Computed values

Task: estimate the SevenNet-l3i5 (machine-learned potential) result for ordered SnS$_{0.25}$Se$_{0.25}$Te$_{0.5}$ (No. 123).
Answer: single-crystal elastic constant C44 11.47 GPa, Poisson's ratio (Hill) 0.294, longitudinal sound velocity v$_l$ (polycrystalline) 3.458 km s⁻¹, transverse acoustic velocity v$_T$ in polycrystalline form 1.867 km s⁻¹ and elastic Debye temperature θ$_D$ 200.7 K

Q: What does r²SCAN give for Ga$_2$AlAs$_2$Sb (No. 156)?
A: The single-crystal elastic constant C44 is 32.23 GPa, the Poisson's ratio (Hill) is 0.250, the empirical-model Hv is 5.798 GPa, the longitudinal sound velocity v$_l$ (polycrystalline) is 4.863 km s⁻¹, the transverse acoustic velocity v$_T$ in polycrystalline form is 2.808 km s⁻¹ and the elastic Debye temperature θ$_D$ is 317.9 K.

Q: What does PET-OMat-S (machine-learned potential) give for Fe$_7$Re$_6$ (No. 166)?
A: The single-crystal elastic constant C44 is 113.5 GPa, the Poisson's ratio (Hill) is 0.284, the longitudinal sound velocity v$_l$ (polycrystalline) is 5.271 km s⁻¹, the transverse acoustic velocity v$_T$ in polycrystalline form is 2.893 km s⁻¹ and the elastic Debye temperature θ$_D$ is 414.6 K.

Q: What does LDA give for P$_2$Se$_3$ (No. 164)?
A: The single-crystal elastic constant C44 is 9.13 GPa and the Poisson's ratio (Hill) is 0.291.